Calculated properties

[r2SCAN+rVV10] hydroxylated (101) face of α-cristobalite SiO2 with 4.9 OH nm⁻² present as single silanols, band of the antisymmetric Si-C stretch of CH3 bonded to Si (mixed with the rock of CH3 bonded to Si; skeletal bend at Si bonded to two C and two O; one mode per cell) at the reacting site after the step O-H* + SiMe3(OEt) → O-SiMe2(OEt)* + CH4, slab model with a cell area of 1.6 nm² (remark: the product may have lower forms): ⟨d⟩ of the stretching bonds = 1.846 Å, Cartesian interatomic force constant along the bond = 16.2 eV/Å², assigned motion's contribution to the vibrational band = 47 %